Computed values

Calculations on ThCrS3 in Pnma with r2SCAN meta-GGA (remark: not the ground state; doubtful) yield a volume of 21 Å3/atom.
With Stillinger-Weber (force field), we obtain for Cd3HgSe3S in Amm2 a speed of sound (shear waves, polycrystal) of 2.187 km/s and a θD from the mean sound velocity of 241.5 K.
With DFT (PBEsol), we obtain for an O atom occupying a N lattice site in AlLa3N in R-3m, rhombohedral (1 of 7 replaced) a substitution energy of -3.1 eV.
Calculations on a La atom occupying a Ba lattice site in AlBaInPd2 in Cmme, orthorhombic (1 of 6 replaced) with DFT (PBEsol) yield a substitution energy of -0.6 eV.
Calculations on a Cr atom occupying a Cu lattice site in Zn-kapellasite (Cl2Cu3H6O6Zn) (1 of 6 replaced) with r2SCAN meta-GGA yield a total spin moment per cell of 7 Bohr magnetons.
Calculations on a neutral Ti-on-Mo antisite (site 1 of 2) in WTiMo2Te8 in P1 (24-atom cell) with r²SCAN+rVV10 yield an electronic DOS in a window of about ±0.4 eV centered on the Fermi energy of 0.592 states/eV per atom.
With vdW-DF-cx, we obtain for a neutral missing Au atom in Au2Pd6Pt in C2/m, monoclinic (supercell size: 36 atoms) an electronic DOS in a window of about ±0.4 eV centered on the Fermi energy of 1.514 states/eV per atom.
Calculations on a W atom occupying a vanadium lattice site (site 1 of 5) in RuV11 in C2/m, monoclinic (1 of 22 replaced) with OFR2 yield an electronic DOS in a window of about ±0.4 eV centered on the Fermi energy of 1.265 states/eV per atom.
Calculations on a neutral H interstitial in CaPt4Ag in F-43m (24-atom cell) with DFT (PBEsol) yield an electronic DOS in a window of about ±0.4 eV centered on the Fermi energy of 0.536 states/eV per atom.
With MACE-MPA-0 (machine-learned potential), we obtain for CsNa2SSe3Ta in Cm, monoclinic a VRH shear modulus G of 7.93 GPa, an E_VRH of 20.72 GPa, a maximum zone-centre vibrational frequency of the computational cell of 402.2 cm-1, an E_mix (ref. CsNa2TaS4 and CsNa2TaSe4, both I-42m) of -6.866 meV atom⁻¹, a Voigt-Reuss-Hill Poisson ratio ν_VRH of 0.307 and a longitudinal wave velocity of the polycrystalline aggregate of 2.709 km/s.
With AFQMC, we obtain for AlAs2B2Sb in P3m1, trigonal a cohesive energy Ec of 4.046 eV atom⁻¹.
Calculations on the (10-11) surface plane of nickel(II) stannate in R-3, rhombohedral (film thickness 8.6 Å) with WC yield a VBM depth below vacuum of 5.9 eV.